First-principles data

We ran DFT (PBEsol) on monoclinic PtNi₃Si₄ (space group Pm) (-2.4% biaxial strain in the (001) plane) and found that its first-shell Ni bond distance (max.) is 2.857 Å and its perpendicular strain ε_⊥ along the (001) normal is 2.637 %.
When trigonal Ga₂BAl₃N₆ (space group P31m) (+2% biaxial strain in the (0001) plane) is calculated with HSE06@PBE, the calculated E_g (direct) is 4.347 eV.
When rhombohedral InGa₂AlO₆ (space group R3) is calculated with revPBE+D3(BJ) (remark: doubtful: it includes the strain energy of another functional's geometry), the heat of formation is -2.0 eV atom⁻¹.
When rhombohedral In₄P₂NSb (space group R3m) is calculated with MACE-MPA-0 (machine-learned potential), the compression modulus is 61 GPa.
When rhombohedral SnRuN₂ (space group R3m) is calculated with rev-vdW-DF2, the density of states N(E) averaged over approximately E_F ± 0.2 eV is 0.416 states/eV per atom and the avg. Fermi velocity v_F is 2.623 10⁵ m/s.
We ran DFT (PBEsol) on orthorhombic La₂NiO₄ (space group Fmmm) (+2.4% biaxial strain in the (110) plane) and found that its first-shell Ni bond distance (max.) is 1.912 Å and its perpendicular strain ε_⊥ along the (110) normal is -2.528 %.
When InGaP2 (space group P3m1) is calculated with DFT (PBEsol), the V/N is 23 Å^3/atom.
When rhombohedral Ti₃VC₂N₂ (space group R3m) (-1.5% biaxial strain in the (0001) plane) is calculated with PET-MAD-S 1.6 (machine-learned potential), the strain energy E_s is 6.530 meV/atom and the average in-plane stress (tensile positive) is -7.428 GPa.
We ran SevenNet-0 (machine-learned potential) on trigonal InGaAlAs₃ (space group P3m1) (-0.75% uniaxial strain along [11-20]) (remark: without LO-TO splitting) and found that its highest phonon wavenumber at q = 0 (without LO–TO splitting) is 289 cm⁻¹.
When triclinic GeSnSi₄N₈ (space group P1) is calculated with SevenNet-l3i5 (machine-learned potential), the lowest ω_opt(Γ) (< 0 if imaginary) is 127.6 cm⁻¹.
When trigonal InAl₂BP₄ (space group P3m1) (+0.75% uniaxial strain along [0001]) is calculated with r2SCAN meta-GGA, the strain energy E_s is 0.681 meV/atom and the tension-positive uniaxial stress is 1.539 GPa.
When tetragonal ordered PdGe₀.₅Si₀.₅ (space group P4mm) is calculated with PET-OMat-S (machine-learned potential), the V/N is 15 Å^3/atom.
When TiSnS4 (space group Cmmm) is calculated with DFT (PBE), the V/N is 22 Å^3/atom.
We ran DFT-LDA on tetragonal BaSr₂Ti₃O₉ (space group P4/mmm) (+1.5% uniaxial strain along [110]) and found that its harmonic mean of the directional hole effective masses is 1.138 m0.
When tetragonal YSc₂InN₄ (space group I4̄m2) is calculated with DFT (PBE), the electron band mass is 0.30 m0.
When rhombohedral ReCl₆ (space group R3̄) (at 2 GPa) is calculated with DFT (PBEsol), the density of states N(E) averaged over approximately E_F ± 0.2 eV is 0.562 states/eV per atom, the spin polarization near E_F is 63.67 % and the maximum local spin moment is 0.803 μ_B.
When 4H-SiC (started as P63mc) is calculated with r2SCAN meta-GGA (remark: doubtful: it includes the strain energy of another functional's geometry), the relative total energy (P3m1 phase taken as zero) is -0.78 meV/atom.
When cubic BaMoO₃ is calculated with DFT (PBE), the density of states N(E) averaged over approximately E_F ± 0.2 eV is 0.376 states/eV per atom, the Voigt–Reuss–Hill shear modulus is 89.45 GPa, the modulus of elasticity (Hill average) is 229.3 GPa, the elastic modulus C11 is 295.0 GPa, the elastic modulus C12 is 115.4 GPa and the elastic modulus C44 is 89.21 GPa. In the lab, it shows a shear modulus of 94 GPa (cubic perovskite).
When trigonal Pb₆C₅Ge (space group P3m1) is calculated with rVV10, the V/N is 22 Å^3/atom.
We ran DFT (PBEsol) on tetragonal Pb₂HfRuO₆ (space group I4/m) (-1.2% biaxial strain in the (110) plane) and found that its V/N is 13 Å^3/atom.
When NaLaTi2Se6 (space group P4/mmm) is calculated with r2SCAN meta-GGA, the density of states N(E) averaged over approximately E_F ± 0.2 eV is 0.252 states/eV per atom.
When orthorhombic BaPbZr₂O₆ (space group Amm2) is calculated with DFT (PBEsol), the electron band mass is 0.62 m0.
We ran HSE06 hybrid DFT on trigonal Mg₃As₂ (space group P3̄m1) (on the lattice of Mg3P2) and found that its calculated E_gap is 1.4 eV. Experimentally, unstrained Mg3As2 (cubic, Ia-3) has a band gap of 2.6 eV.
When rhombohedral FeCo₃Si₄ (space group R3) is calculated with TPSS (remark: doubtful: it includes the strain energy of another functional's geometry), the heat of formation is -0.6 eV atom⁻¹.